Calculated properties

| Compound | Case | Functional | Remark | Activation energy (Ea) relative to the adsorbed reactant state [eV] |
|---|---|---|---|---|
| reaction Ir(EtCp)(chd)* → Ir(chd)* + (EtCp)* on Ir(111) precovered with 5.6 NH per nm² | 1.61 nm² cell, chd: 1,3-cyclohexadiene | RPBE//rev-vdW-DF2 | the layer rearranges into a lower form than its reference; counts from the reactant's rearranged layer; the top may be too high, as its layer is in a higher form than the reactant's; the search may have missed a lower arrangement of the layer; the path may rise further; only an estimate, as no saddle converged; the reactant is unbound in this method, so this means little | 1.99 |
| the reaction Ru(CH2CHCHCH2)(PhEt)* → Ru(CH2CHCHCH2)* + PhEt* on Ru(0001) precovered with 7.5 H per nm² | 1.59 nm² cell, PhEt: ethylbenzene | rev-vdW-DF2 | this method missed its lab check on clean surfaces' barriers; a bond is so stretched that an adsorbate may be little more than its pieces | 0.04 |